DFT results

formula & space group & system & theory & computed lowest direct band-gap energy E_dir [eV] \\
\hline
rhombohedral Sc4Ag4Te7Se & R3m & with the lattice vectors of Sc4In4Te7Se & DFT-HSE06 & 0.984 \\